Simulation summary

Formula  Case  Functional  Remark  Vacuum-referenced highest occupied eigenvalue of the slab prior to the step [eV]  E_LUMO (slab, before reaction, vs. vacuum) [eV]  μ⊥(products adsorbed) − μ⊥(initial surface) per cell, positive toward the vacuum [e Å]
α-SiO2 (cristobalite) (101) functionalized with 4.9 NH2 groups per nm²  etch step (*O)3SiF + HF(g) → (*O)2SiF2 + *OH (HF breaking the Si-O back bond, with a neighbouring group of the surface as the proton's relay), lateral cell size: 1.63 nm²  r²SCAN+rVV10  the surface is metastable, as it has a lower form  -5.86  -0.60  -0.08